Simulation summary

When G-phase Co₁₆Nb₆Ge₇ is calculated with r2SCAN meta-GGA, the calculated density is 9.09 g/cm³, the ΔE vs. competing phases is 111 meV atom⁻¹, the E_coh per atom is 5.09 eV atom⁻¹ and the total DOS at the Fermi energy is 0.44 per eV per atom.

We ran r2SCAN+U on monoclinic Ca₂FeO₃ (calcium iron oxide) (space group No. 12) (remark: the magnetic order is undecided) and found that its maximum local moment m_max is 3.54 μB.

Experiment gives AlAgS2 (I-42d) a density of 3.94 g/cm³ (chalcopyrite). We ran r2SCAN meta-GGA on chalcopyrite AlAgS₂ and found that its calculated density is 3.89 g/cm³, its ΔE vs. competing phases is -83 meV atom⁻¹ and its E_coh per atom is 4.01 eV atom⁻¹.

We ran HSEsol on tetragonal CdMgSiS₄ (space group No. 82) and found that its calculated Eg^dir is 3.87 eV, its calculated density is 3.12 g/cm³ and its ΔE vs. competing phases is 67 meV atom⁻¹.

We ran r2SCAN meta-GGA on tetragonal MgSiN₂ (space group No. 92) and found that its V/N is 11 Å^3/atom.

We ran r2SCAN+rVV10 on tetragonal CrO₂H (space group No. 76) and found that its maximum local moment m_max is 2.33 μB, its saturation magnetization is 0.00 T and its lowest energy among non-FM spin configurations, referenced to FM is -16 meV per magnetic atom.

We ran the learned potential PET-MAD, at its own relaxed structure and not DFT's on rhombohedral RbLaTi₂O₆ (rubidium lanthanum titanium oxide) (space group No. 160) and found that its equilibrium volume predicted by a machine-learned interatomic potential is 12.32 Å^3/atom, its MLIP formation energy (MLIP-relaxed structures) is -3.263 eV atom⁻¹ and its machine-learned force field energy above the hull of competing phases at MLFF-optimised geometries is 64 meV atom⁻¹.

Measurements on Cu2OCl2 (Fddd) find an ordered moment of 0.64 μB (for Cu, powder neutron diffraction). When melanothallite (Cu₂OCl₂) is calculated with r2SCAN+rVV10, the maximum local moment m_max is 0.57 μB, the saturation magnetization is 0.00 T and the lowest energy among non-FM spin configurations, referenced to FM is -22 meV per magnetic atom.

We ran r2SCAN+U on tetragonal SrNi₂F₆ (strontium nickel fluoride) (space group No. 121) and found that its calculated density is 4.37 g/cm³ and its ΔE vs. competing phases is 57 meV atom⁻¹.

When orthorhombic Sm-Rh-In compound SmRhIn₂ (space group No. 63) is calculated with DFT (PBE) (remark: 4f moments left out), the net magnetic moment μ is 0.0 μB per atom.

When rhombohedral NiMnS₂ (nickel manganese sulfide) (space group No. 160) is calculated with r2SCAN+rVV10, the calculated Eg^dir is 1.27 eV.

When orthorhombic SnIF (space group No. 62) is calculated with r2SCAN+rVV10, the V/N is 29 Å^3/atom.

When tetragonal TlAlTe₂ (thallium aluminum telluride) (space group No. 140) is calculated with r2SCAN+rVV10, the calculated density is 6.52 g/cm³, the ΔE vs. competing phases is -100 meV atom⁻¹ and the E_coh per atom is 3.33 eV atom⁻¹.

We ran a learned potential, which relaxed it where DFT didn't on Mg9Pt (space group R-3) and found that its volume V from ML-potential-only geometry optimization is 20.84 Å^3/atom, its formation energy E_f from a purely MLIP-based relaxation is -0.175 eV atom⁻¹ and its MLIP hull distance at the MLIP-optimized geometry is 48 meV atom⁻¹.

When tetragonal W-Co compound WCo (space group No. 123) is calculated with r2SCAN with spin-orbit coupling in second variation, the orbital moment mL of the most magnetic atom calculated with r²SCAN is 0.091 μB.

When monoclinic KYBeF₆ (potassium yttrium beryllium fluoride) (space group No. 11) is calculated with r2SCAN meta-GGA, the formation energy is -3.9 eV atom⁻¹.